- bare (10-10) β-Si3N4, surface Si atom (bonded to 3 N, and to Br of the adsorbate; 0.2 Å above the adsorbate-free surface's top heavy atom) beside intact adsorbed HBr, coverage 0.76 per nm²: PBEsol ΔSCF on r²SCAN+rVV10 geometries (remark: its lab check passed, but had no case like this; at best metastable, as a reacted form is lower) core-level Si 2p3/2 binding energy (from the vacuum level of the adsorbate-free surface, calibrated to one measured line) 108.12 eV, core-level Si 2p3/2 binding-energy shift (relative to the substrate's own line) 0.85 eV
- AlN(10-10) surface with every topmost Al capped by one NH2 and every topmost N by one H, Si atom (bonded to 4 Cl, and to 2 N of the surface) of intact adsorbed SiCl4, coverage 1.08 per nm²: r²SCAN ΔSCF on r²SCAN+rVV10 geometries (remark: its lab check passed, but had no case like this) core-level Si 2p3/2 binding energy (from the vacuum level of the adsorbate-free surface, calibrated to one measured line) 106.70 eV
- uncovered (100) face of Si0.5Ge0.5, reconstructed into asymmetric dimers with primitive (2×2) periodicity, surface Si atom (bonded to 2 Si and Ge, and to N of the adsorbate; 0.7 Å below the adsorbate-free surface's top heavy atom) beside intact adsorbed NH3, coverage 0.82 per nm²: PBEsol ΔSCF on r²SCAN+rVV10 geometries (remark: one random arrangement of the alloy) core-level Si 2p3/2 binding energy (from the vacuum level of the adsorbate-free surface, calibrated to one measured line) 104.93 eV, core-level Si 2p3/2 binding-energy shift (relative to the substrate's own line) 0.64 eV
- adsorbate-free Cu (111) facet, Si atom (bonded to 2 H and 2 N, and to 2 Cu of the surface) of intact adsorbed SiH2(NEt2)2, coverage 0.67 per nm²: PBEsol ΔSCF on r²SCAN+rVV10 geometries (remark: its lab check passed, but had no case like this) core-level Si 2p3/2 binding energy (from the Fermi level, calibrated to one measured line) 100.70 eV
- bare C54-TiSi2(001), surface Si atom (bonded to Si and 2 Ti, and to O and C of the adsorbate; 0.2 Å below the adsorbate-free surface's top heavy atom) beside reacted Mo(CO)6 (split into C6MoO5 (on Si and Ti) and O (on Si and Ti)), coverage 0.64 per nm²: PBEsol ΔSCF on r²SCAN+rVV10 geometries (remark: its lab check passed, but had no case like this; the thin slab distorts; the surface is metastable, as it has a lower form; other products may be lower) core-level Si 2p3/2 binding energy (from the Fermi level, calibrated to one measured line) 100.17 eV, core-level Si 2p3/2 binding-energy shift (relative to the substrate's own line) 1.01 eV
- clean m-HfO2(001), Si atom (in H5Si2; bonded to 3 H and Si) of reacted Si2H6 (split into H5Si2 (on Hf and O) and H (on Hf)), coverage 0.95 per nm²: HSE06 ΔSCF on r²SCAN+rVV10 geometries (remark: its lab check passed, but had no case like this; the surface is metastable, as it has a lower form; other products may be lower) core-level Si 2p3/2 binding energy (from the vacuum level of the adsorbate-free surface, calibrated to one measured line) 106.12 eV
- Si(111), with one CH3 on each top Si atom, surface Si atom (bonded to C and 2 Si, and to O of the adsorbate; 1.8 Å below the adsorbate-free surface's top heavy atom; one of 2 alike) beside reacted RuO4 (split into HORu (with H from the slab, on C) and 3 × O (on Si)), coverage 0.87 per nm²: PBEsol ΔSCF on r²SCAN+rVV10 geometries (remark: its lab check passed, but had no case like this; other products may be lower) core-level Si 2p3/2 binding energy (from the vacuum level of the adsorbate-free surface, calibrated to one measured line) 103.82 eV, core-level Si 2p3/2 binding-energy shift (relative to the substrate's own line) 0.62 eV
- SiO2 (amorphous, dried, strained and exposed Si, free OH: 1.4/nm²), surface Si atom (bonded to 4 O, and to Co of the adsorbate; 1.5 Å below the adsorbate-free surface's top heavy atom) beside intact adsorbed CoCp(CO)2, coverage 0.69 per nm²: r²SCAN ΔSCF on r²SCAN+rVV10 geometries (remark: its lab check passed, but had no case like this; one small patch, and a learned potential made the glass; the surface is metastable, as it has a lower form; at best metastable, as a reacted form is lower) core-level Si 2p3/2 binding energy (from the vacuum level of the adsorbate-free surface, calibrated to one measured line) 108.89 eV, core-level Si 2p3/2 binding-energy shift (relative to the substrate's own line) 0.08 eV, initial-state part of the Si 2p3/2 shift (relative to the substrate's own line) 0.90 eV, final-state (screening) part of the Si 2p3/2 shift (relative to the substrate's own line) -0.82 eV
- adsorbate-free Rh (111) facet, Si atom (in Cl2Si; bonded to 2 Cl, and to 3 Rh of the surface) of reacted SiHCl3 (split into Cl2Si (on Rh), H (on Rh) and Cl (on Rh)), coverage 1.01 per nm²: RPBE ΔSCF on r²SCAN+rVV10 geometries (remark: its lab check passed, but had no case like this; other products may be lower) core-level Si 2p3/2 binding energy (from the Fermi level, calibrated to one measured line) 100.35 eV
- adsorbate-free Co (0001) facet, Si atom (bonded to 3 Co of the surface) of reacted SiI4 (split into Si (on Co) and 4 × I (on Co)), coverage 1.19 per nm²: RPBE ΔSCF on r²SCAN+rVV10 geometries (remark: its lab check passed, but had no case like this; other products may be lower) core-level Si 2p3/2 binding energy (from the Fermi level, calibrated to one measured line) 99.06 eV
- p(2×2)-O/Ir(111) (0.25 ML, fcc hollow), Si atom (bonded to O and 3 C) of intact adsorbed SiMe3(OH), coverage 0.98 per nm²: RPBE ΔSCF on r²SCAN+rVV10 geometries (remark: its lab check passed, but had no case like this) core-level Si 2p3/2 binding energy (from the Fermi level, calibrated to one measured line) 100.86 eV
- wurtzite ZnO(10-10) face after fluorination to 11.9 F atoms per nm², Si atom (bonded to 2 N and 2 C) of intact adsorbed SiMe2(NMe2)2, coverage 0.75 per nm²: r²SCAN ΔSCF on r²SCAN+rVV10 geometries (remark: its lab check passed, but had no case like this; the surface is metastable, as it has a lower form; a bond of the surface opens) core-level Si 2p3/2 binding energy (from the vacuum level of the adsorbate-free surface, calibrated to one measured line) 107.70 eV